Computed values

compound; system; method; remark; harmonic wavenumber [cm-1]
clean Si(001)-(2×1) surface; "band of the rock of SiH2 bonded to Si (mixed with the wag of SiH2 bonded to Si; one mode per cell) at the reacting site after the step Si2H6(g) → Si2H5* + H* (at the two atoms of one dimer (bare Si and bare Ge)), 2.4 nm² per periodic cell"; r2SCAN+rVV10; the product may have lower forms; 517
OH-terminated amorphous SiO2 (4.1 OH nm⁻²); "band of the bend of OH bonded to Si (mixed with the antisymmetric Si-O stretch of OH bonded to Si; the 3rd highest in wavenumber of 4 such; one mode per cell) at the reacting site before the step O-H* + HfCl4 → O-HfCl3* + HCl, 1.5 nm² per periodic cell"; DFT (PBEsol); "such values missed their lab check in r2SCAN+rVV10; one small patch, and a learned potential made the glass"; 954